With r2SCAN, we obtain for BSi2Y2 [#38] a theoretical energy gap of 0.0 eV.
With HSE06, we obtain for BaO3Re [#221] a theoretical energy gap of 2.5 eV.
Calculations on Li4O5Zr [#12] with HSE06 yield a theoretical energy gap of 4.6 eV.
With r²SCAN+rVV10, we obtain for O5Sc2Se [#2] a theoretical energy gap of 4.5 eV.